First-principles data

wurtzite AlN in P63mc, B–Zr defect pair (B_Al–Zr_Al), charge -1, spin 1, about Cs symmetry, nucleus: Al with 4 N at 1.90 to 1.91 Å, 2.97 Å from the atom with the most spin, mean of 2 alike; PBEsol on HSE06 geometries (remark: sensitive to the k-mesh); e²qQ/h of ²⁷Al 3.78 MHz; spin-up minus spin-down electron count in the atom's Voronoi cell 0.106 electrons